DFT results

Compound & Space group & Case & Method & Isotropic HFCC for ¹³C [MHz] & Dipolar part of the ¹³C hyperfine interaction, (A∥ − A_iso)/2 [MHz] & Atomic spin population (Voronoi partitioning) [electrons] \\
\hline
4H-silicon carbide & #186 & iridium at the silicon position, 4H polytype, charge 0, spin 1/2, on the hexagonal site of Si, about Cs symmetry, nucleus: C with 4 Si at 1.87 to 1.88 Å, 4.79 Å from the atom with the most spin & DD-PBE0 on HSE06 geometries & 11.1 & 1.28 & 0.014 \\